DFT results

[HSE06 ΔSCF on r²SCAN+rVV10 geometries] hydroxylated monoclinic HfO2(001), with 7.6 bridging OH per nm², Cl atom (bonded to Al; accepting an H bond from O; one of 2 alike) of intact adsorbed AlCl3, coverage 0.95 per nm² (remark: not checked against measurements; at best metastable, as a reacted form is lower): Cl 2p3/2 core-level shift (CLS) from the line of Cl bound to Al in gas-phase AlCl₃ = -2.18 eV